## unsupported ($\bar{1}$11) nanosheet comprising 6 cationic layers of m-HfO$_2$ (P21/c), bare, doped with 1 Ba for Hf and 1 O vacancy per 44 Å² cell, dopants in the middle layers
one-shot HSE06 on r2SCAN+rVV10 orbitals and geometries results
remark: not checked against measurements
solution energy (taking up rock-salt BaO and giving off monoclinic HfO2): 2.146 eV per Ba